{"compound": "monoclinic rubidium thallium indium bromide RbTl2InBr4", "space_group": "P2/m", "method": "DFT (r2SCAN)", "a-axis lattice constant [Å]": 8.238, "cell length b [Å]": 4.761, "c-axis length [Å]": 8.240, "D_calc [g/cm3]": 5.060, "mean nearest-neighbour (NN) spacing [Å]": 3.350, "lattice angle β of the conventional cell [degrees]": 109.5}
{"compound": "trigonal SnSi3CGe3", "space_group": "P3m1", "method": "hybrid DFT (HSE06)", "electronic density of states near the Fermi level (within about 0.2 eV) [states/eV per atom]": 0.017, "G_Hill [GPa]": 66.45, "Hill Young's modulus EH [GPa]": 161.0, "elastic stiffness constant C11 [GPa]": 190.9, "elastic stiffness constant C12 [GPa]": 49.98, "elastic stiffness constant C13 [GPa]": 31.35}
{"compound": "monoclinic BiSBr", "space_group": "P21/m", "method": "r²SCAN+D3(BJ)", "lowest q = 0 optical phonon frequency ν_opt (minus sign if imaginary) [1/cm]": 39.06}
{"compound": "orthorhombic InB4N5", "space_group": "Imm2", "system": "at p = 4.5 GPa", "method": "DFT (r2SCAN)", "remark": "without LO-TO splitting", "highest optical phonon frequency at Γ [1/cm]": 1146}
{"compound": "rhombohedral titanium oxide TiO3", "space_group": "R-3m", "method": "MS-PBEl", "remark": "doubtful: the run may have ended in a false, metastable or unconverged electronic or spin state", "electronic density of states near the Fermi level (within about 0.4 eV) [states/eV per atom]": 0.987, "largest atomic spin magnetic moment [Bohr magnetons]": 0.000}
{"compound": "rhombohedral intermetallic SrCu2Al", "space_group": "R-3m", "method": "DFT (PBEsol)", "elastic stiffness constant C13 [GPa]": 17.42, "elastic stiffness constant C33 [GPa]": 88.94, "elastic stiffness constant C44 [GPa]": 13.92, "Poisson's ratio (Voigt–Reuss–Hill average)": 0.281, "polycrystalline longitudinal elastic wave velocity vl [km/s]": 4.494, "polycrystalline transverse sound velocity [km/s]": 2.478}
{"compound": "Y2ScIn3Se6", "space_group": "C2/m", "method": "MACE-MPA-0 (machine-learned potential)", "G_Hill [GPa]": 22.06, "Hill Young's modulus EH [GPa]": 54.05, "maximum zone-centre vibrational frequency of the computational cell [1/cm]": 223.2, "alloy formation enthalpy from the R-3m parent compounds ScInSe2 and YInSe2 [meV per atom]": 6.106, "Poisson's ratio (Voigt–Reuss–Hill average)": 0.225, "polycrystalline longitudinal elastic wave velocity vl [km/s]": 3.485}
{"compound": "rhombohedral InCdAsS", "space_group": "R3m", "method": "sX-LDA", "calculated E_gap [eV]": 0.6}